Computed values

[DD-PBE0 on HSE06 geometries] β-Si3N4, H_i–V_N complex, charge -1, spin 1/2, on the N site with 3 Si at a mean 1.74 Å, about C1 symmetry, nucleus: N with 3 Si at 1.73 to 1.77 Å, 1.77 Å from the atom with the most spin (remark: this charge is never the stable one): ¹⁴N isotropic hyperfine coupling constant = 36.2 MHz, ¹⁴N dipolar HFCC A_dip (A∥ = A_iso + 2A_dip) = 2.55 MHz, e²Qq/h (¹⁴N) = -2.22 MHz, local spin population from Voronoi analysis = 0.065 electrons